| crystal | symmetry | case | theory | remark | result |
|---|---|---|---|---|---|
| ordered Hf0.5Zr0.5O2 | Pc | O_i-W_Hf associate, polar o-phase, alternating Hf and Zr (001) layers, charge state -2, total spin S = 1, near-C1 point symmetry | DD-PBE0 on HSE06 geometries | - | net spin on all the Hf atoms 0.03 electrons; net spin on all the O atoms 0.41 electrons; net spin on all the W atoms 1.52 electrons; net spin on all the Zr atoms 0.05 electrons |
| baddeleyite-type hafnia | - | Zr_Hf-Sn_Hf associate, q = -1, S = 1/2, approximately C1 symmetry | r²SCAN on HSE06 geometries | this charge is never the stable one | net spin on all the Hf atoms 0.09 electrons; net spin on all the O atoms 0.50 electrons; net spin on all the Sn atoms 0.39 electrons; net spin on all the Zr atoms 0.02 electrons |